First-principles data

Q: What does DFT-r2SCAN give for Ti$_{4}$VGa$_{3}$ (No. 139)?
A: The B$_{0}$ is 137 GPa.

Task: estimate the DFT-r2SCAN result for FrAuH$_{3}$ (No. 139).
Answer: B$_{0}$ 14 GPa

Task: estimate the DFT-r2SCAN result for Ca2CuSi3 (Fmmm).
Answer: B$_{0}$ 73 GPa

Task: estimate the DFT-r2SCAN result for Sc$_{6}$TeSe$_{2}$S$_{3}$ (No. 12).
Answer: B$_{0}$ 91 GPa

Q: What does r2SCAN+U give for NiSbO$_{2}$ (No. 20)?
A: The B$_{0}$ is 74 GPa.

Task: estimate the DFT-r2SCAN result for Hf$_{2}$ZrIn (No. 139).
Answer: B$_{0}$ 105 GPa

Q: What does DFT-r2SCAN give for Ni$_{3}$C (No. 182)?
A: The B$_{0}$ is 232 GPa.

Q: What does DFT-r2SCAN give for MgPtF$_{6}$ (No. 148)?
A: The B$_{0}$ is 37 GPa.

Q: What does DFT-r2SCAN give for Pt$_{8}$Si (No. 139)?
A: The B$_{0}$ is 267 GPa.

Task: estimate the r2SCAN+U+rVV10 result for C$_{6}$H$_{10}$CoN$_{2}$O$_{8}$ (No. 15).
Answer: B$_{0}$ 33 GPa

Q: What does DFT-r2SCAN give for Ti2FeRu (P4/mmm)?
A: The B$_{0}$ is 183 GPa.

Q: What does DFT-r2SCAN give for ZnAl$_{2}$Se$_{4}$ (No. 121)?
A: The B$_{0}$ is 46 GPa.
In experiments on ZnAl2Se4 (defect chalcopyrite, I-4), the bulk modulus is 43.7 GPa (second-order Birch-Murnaghan fit, high-pressure X-ray diffraction).